Calculated properties

GFN1-xTB (tight binding) run on aluminum arsenide, +2% biaxial (111) strain at constant perpendicular cell length finished: E_strained − E_unstrained = 7.883 meV per atom, half-trace of the in-plane stress tensor (compression negative) = 2.800 GPa
DFT (PBEsol) run on Pt (Fm-3m) finished: elastic stiffness c44 = 78.22 GPa, Poisson's ratio (Hill) = 0.395, longitudinal sound velocity v_l (polycrystalline) = 4.185 km s⁻¹, shear sound speed (polycrystalline) = 1.744 km s⁻¹, Debye temperature Θ_D from the average sound velocity = 238.1 K [measured: C44 = 76.5 GPa (single crystal, 300 K), Poisson's ratio = 0.397 (fcc, 298 K, annealed), longitudinal speed of sound = 4.08 km/s (ultrasonic), transverse speed of sound = 1730 m/s (293 K), Debye temperature = 225 K]